DFT results

With DFT-PBEsol, we obtain for ordered Mg₀.₂Cd₀.₈Se [#160] (ε_biax = -1.2% in the (0001) plane) a calculated band gap of 0.72 eV.
With DFT-r2SCAN, we obtain for Li2AcGaSe3S [Cm] a density of 5.161 g/cm³, a mean distance to the nearest neighbour of 2.484 Å, a lattice constant a of 7.882 Å, a lattice constant b of 9.821 Å, a lattice constant c of 6.219 Å and a β of the conventional cell of 129.2 °.
With RS-DDH, we obtain for ordered Ba₀.₇₅Ca₀.₂₅Se [#123] (-4.5% strain applied along the [110] axis) a calculated band gap of 2.98 eV.
With DFT-PBEsol, we obtain for ordered Sn₀.₁₂₅Si₀.₈₇₅ [#156] (ε_biax = +1.2% in the (0001) plane) a volume of 22.0 Å³ per atom.
Calculations on Sn2Ge2Te3Se5 [P1] with HISS yield a mean electron mass of 0.19 electron masses.
With HSE06+BSE, we obtain for wolframite-type ScTaO4 [P2/c] a binding energy of the lowest direct exciton of 0.690 eV, an energy of the lowest bright exciton of 5.217 eV and a refractive index at 589 nm with excitons of 2.277.
Calculations on MgSrS₂O₈ [#148] (ε_biax = +1.5% in the (0001) plane) with DFT-HSE06 yield a lattice constant a of 4.880 Å, a lattice constant c of 21.29 Å, a density of 3.449 g/cm³, a mean distance to the nearest neighbour of 1.639 Å, a shortest distance from O to its first shell of neighbours of 1.472 Å and a longest distance from O to its first shell of neighbours of 1.478 Å.
With GW (G0W0@HSE06), we obtain for TiAl₂MgO₆ [#146] (-2.4% strain applied along the [0001] axis) a calculated smallest direct gap of 6.364 eV.
Calculations on Zn4HgTe5 [R3m] with r2SCAN+D3(BJ)-ATM yield a mean electron mass of 0.08 electron masses.
With MACE-MPA-0 (machine-learned potential), we obtain for Ir₃Rb₂CsSe₆ [#8] a lowest optical phonon at the zone centre (negative if imaginary) of 57.56 cm⁻¹.
Calculations on PbGaV₄ [#123] with DFT-r2SCAN yield an energy of formation of -0.01 eV per atom.
With DFT-HSE06, we obtain for ordered Cd₀.₅Mg₀.₅S₀.₅Se₀.₅ [#160] (ε_biax = +0.75% in the (0001) plane) a calculated band gap of 2.19 eV.
Calculations on ordered Ta₀.₅Nb₀.₅W [#6] (fixed TaW₂Mo cell) with DFT-HSE06 yield a calculated band gap of 0.00 eV.
Calculations on In₂YbSb₂ [#164] with DFT-r2SCAN yield a density of 6.943 g/cm³, a mean distance to the nearest neighbour of 3.012 Å, a lattice constant a of 4.416 Å, a lattice constant c of 9.150 Å and a mean distance from the In site to its 7 nearest neighbours of 3.361 Å.
With DFT (LDA), we obtain for InBa₂PO₆ [#225] (ε_biax = +2.25% in the (001) plane) (remark: without LO-TO splitting) a top optical phonon of 737 cm⁻¹.
Calculations on V₄WNb [#216] with LDA+SOC yield a density of states within about 0.2 eV of the Fermi level of 0.616 states/eV per atom.
Calculations on K2NiF4-type dicalcium silicate with PBE0 yield a calculated smallest direct gap of 7.709 eV.
Calculations on Ga2BAlN3As [Pm] with SevenNet-l3i5 (machine-learned potential) (remark: without LO-TO splitting) yield a top optical phonon of 823 cm⁻¹.
Calculations on TlYSe₂ [#194] with DFT-PBEsol yield a bulk modulus of 45 GPa.
Calculations on SiSn [Fmmm] (+0.8% biaxial strain in the (010) plane) with DFT-r2SCAN yield a longest distance from Si to its first shell of neighbours of 2.631 Å and a strain normal to the (010) plane of -0.630 %.
With MACE-MPA-0 (machine-learned potential), we obtain for Rb2TlAsO4 [Imm2] (remark: without LO-TO splitting) a top optical phonon of 750 cm⁻¹.
With B3PW91, we obtain for Al₂BAs₃ [#156] a calculated band gap of 1.63 eV.
With DFT-r2SCAN, we obtain for Ag₂CuC₃N₃Se₃ [#8] a mean electronic relative permittivity of 3.811 and a long-wavelength refractive index (mean over directions) of 1.952.
Calculations on BaAu2Ga2 [I4/mmm] (+2.25% uniaxial strain along [001], other dimensions held) with rSCAN yield a calculated band gap of 0.00 eV.
Calculations on TiIn₂ZnO₆ [#146] with MACE-MPA-0 (machine-learned potential) yield a volume of 12.4 Å³ per atom.
Calculations on InAlGaB₂N₅ [#8] with DFT-PBEsol yield a mean electronic relative permittivity of 5.960 and a long-wavelength refractive index (mean over directions) of 2.441.
With DFT-PBEsol, we obtain for NiIr₂La₂ [#71] (ε_biax = +3% in the (001) plane) a lowest optical phonon at the zone centre (negative if imaginary) of 65.89 cm⁻¹.
With DFT-r2SCAN, we obtain for ordered In₀.₂Al₀.₈P₀.₂As₀.₈ [#160] an energy of formation of -0.58 eV per atom.
Calculations on NiCo₂Ge₂ [#160] with PET-OMat-S (machine-learned potential) yield a bulk modulus of 160 GPa.
Calculations on La₃GeSeS [#5] with DFT-r2SCAN yield a density of 5.829 g/cm³, a mean distance to the nearest neighbour of 3.028 Å, a mean distance from Se to its 6 nearest neighbours of 3.086 Å and a mean distance from S to its 6 nearest neighbours of 3.039 Å.
Calculations on Mg2CdZnSe3S [Amm2] with AM05 yield an energy of formation of -0.92 eV per atom.
With DFT-PBEsol, we obtain for WTiCrN₃ [#156] an elastic constant C33 of 769.9 GPa, an elastic constant C44 of 185.4 GPa, a Poisson's ratio (Hill average) of 0.236, a longitudinal speed of sound in a polycrystal of 8.059 km/s, a transverse speed of sound in a polycrystal of 4.739 km/s and an elastic Debye temperature of 747.1 K.